First-principles data

Q: What does r2SCAN+rVV10//rev-vdW-DF2 give for CCHCHCC* dissociation into CHCC* and CHC* on Mo(110) (remark: the same calculation in rev-vdW-DF2 missed its lab check)?
A: The activation barrier from the adsorbed reactant is 1.03 eV.

Task: estimate the r2SCAN+rVV10//rev-vdW-DF2 result for the reaction Ti(CH3CH(CH3)O)3(CH3C(CH3)O)* → Ti(CH3CH(CH3)O)3* + CH3C(CH3)O* on Si-terminated C54-TiSi2(111) (remark: the same calculation in rev-vdW-DF2 missed its lab check).
Answer: activation barrier from the adsorbed reactant 0.80 eV

Q: What does RPBE//rev-vdW-DF2 give for the elementary step Ti(N(CH3)2)_ad → Ti_ad + N(CH3)2_ad on aluminum-terminated Al3Ti(110) (remark: the program warned about an electronic state)?
A: The activation barrier from the adsorbed reactant is 0.87 eV.

Task: estimate the rev-vdW-DF2 result for decomposition of adsorbed CCHCHCHCCHC to adsorbed CHCCHCHCHC and adsorbed atomic carbon on the Ir(111) surface (remark: this method missed its lab check).
Answer: activation barrier from the adsorbed reactant 1.79 eV

Q: What does optB88-vdW//rev-vdW-DF2 give for the H-transfer step from adsorbed CH3CH(CH3)NCHCNC(CH2)CH2 to the Ni(111) surface, CH3CH(CH3)NCHCNC(CH2)CH2* → CH3CH(CH2)NCHCNC(CH2)CH2* + H* (remark: the same calculation in rev-vdW-DF2 missed its lab check)?
A: The activation barrier from the adsorbed reactant is 0.89 eV.

Q: What does RPBE//rev-vdW-DF2 give for the reaction Ru(chd)(CO)3* → Ru(cyclo[CH2CHCHCHCHCH])(CO)3* + H* on Ru(0001) precovered with 10.1 O per nm² (1.59 nm² cell, chd: 1,3-cyclohexadiene) (remark: the reactant is unbound in this method, so this means little; the top lies below the separated reactants or products)?
A: The activation barrier from the adsorbed reactant is -0.59 eV.

Task: estimate the r2SCAN+rVV10//rev-vdW-DF2 result for the elementary step cyclo[CH2CH2CH2CHCH]* → cyclo[CH2CH2CHCHCH]* + H* on the Rh(111) surface (remark: the same calculation in rev-vdW-DF2 missed its lab check; the slab's lower magnetic state isn't used).
Answer: activation barrier from the adsorbed reactant 0.40 eV and energy of the transition state relative to the gas-phase reactant -1.38 eV

Task: estimate the optB88-vdW//rev-vdW-DF2 result for scission of surface-bound Al(C2H5)3Cl into surface-bound Al(C2H5)2Cl and C2H5 on the Al/Co termination of CoAl(110) (remark: the same calculation in rev-vdW-DF2 missed its lab check; close to its periodic image, so may depend on the cell's size; the barrier may be too low, as DFT didn't follow the whole path).
Answer: activation barrier from the adsorbed reactant 0.08 eV

Q: What does rev-vdW-DF2 give for the reaction AlH(CH3)2Cl* → Al(CH3)2Cl* + H* on Al/Ir-terminated IrAl(110) (remark: this method missed its lab check; a bond is so stretched that an adsorbate may be little more than its pieces)?
A: The activation barrier from the adsorbed reactant is 0.13 eV.

Q: What does RPBE//rev-vdW-DF2 give for the splitting of surface-bound CHNH2 into surface-bound CHNH and one hydrogen adatom on the (001) face of beta-Mo2N terminated by molybdenum and nitrogen?
A: The activation barrier from the adsorbed reactant is 0.84 eV.

Q: What does optB88-vdW//rev-vdW-DF2 give for the surface reaction CH3C(CH3)NH(a) → CH3C(CH3)N(a) + H(a) on the Si termination of hexagonal MoSi2(10-11) (remark: the same calculation in rev-vdW-DF2 missed its lab check)?
A: The activation barrier from the adsorbed reactant is 1.16 eV and the energy of the transition state relative to the gas-phase reactant is -0.78 eV.

Q: What does r2SCAN+rVV10//rev-vdW-DF2 give for the decomposition of adsorbed SiH3N(CH3)2 to adsorbed SiH2N(CH3)2 and adsorbed H on silicon-terminated HfSi(210) (indexed with b < c < a) (remark: the same calculation in rev-vdW-DF2 missed its lab check)?
A: The activation barrier from the adsorbed reactant is 0.13 eV and the energy of the transition state relative to the gas-phase reactant is -1.77 eV.

Q: What does rev-vdW-DF2 give for the reaction CH3NHCH* → CH3NHC* + H* on Cu(111) (remark: this method missed its lab check)?
A: The activation barrier from the adsorbed reactant is 0.75 eV.

Q: What does r2SCAN+rVV10//rev-vdW-DF2 give for SiH2N(CH3)2* → N(CH3)2* + SiH2* on Si-terminated Mo3Si(110) (remark: the same calculation in rev-vdW-DF2 missed its lab check; further bonds break past the saddle)?
A: The activation barrier from the adsorbed reactant is 0.79 eV.

Q: What does RPBE//rev-vdW-DF2 give for scission of surface-bound Ni(C2H4)Cl into surface-bound NiCl and C2H4 on the Al/Ni termination of NiAl(110) (remark: only an estimate, as no saddle converged)?
A: The activation barrier from the adsorbed reactant is 0.87 eV.

Q: What does rev-vdW-DF2 give for the reaction Ni(CH2CHCH2)(Cp)* → Ni(cyclo[CCHCHCHCH])(CH2CHCH2)* + H* on Si-terminated NiSi2(111) precovered with 5.2 I per nm² (in-plane cell area 1.15 nm²) (remark: this method missed its lab check on clean surfaces' barriers; the surface itself rearranges; DFT didn't follow the whole path)?
A: The activation barrier from the adsorbed reactant is 2.10 eV and the energy of the transition state relative to the gas-phase reactant is 1.08 eV.